Computed values

MS2 run on B2 Co2 La1 (I4/mmm, #139), -2% (001) biaxial strain finished: density of states N(E) averaged over approximately E_F ± 0.2 eV = 0.447 states/eV per atom
r2SCAN+rVV10 run on Ge3 S4 Te2 (P3m1, #156) finished: density of states N(E) averaged over approximately E_F ± 0.2 eV = 0.450 states/eV per atom
SOGGA run on NbZr2 (P6/mmm) finished: density of states N(E) averaged over approximately E_F ± 0.2 eV = 1.253 states/eV per atom, average band velocity magnitude at E_F = 3.331 10⁵ m/s
AM05 run on Nb2 Ti1 V1 (F-43m, #216) finished: density of states N(E) averaged over approximately E_F ± 0.2 eV = 1.906 states/eV per atom, average band velocity magnitude at E_F = 3.544 10⁵ m/s